KYAg<sub>8</sub> [C2/m, monoclinic] was studied in GGA-PBEsol (remark: doubtful: it includes the strain energy of another functional's geometry), where its ΔE<sub>f</sub> equals 0.06 eV per atom.

MoAl<sub>2</sub> [I4/mmm, tetragonal] was studied in GGA-PBE (remark: without LO-TO splitting), where its highest-frequency Γ mode without LO–TO splitting equals 305 cm^-1.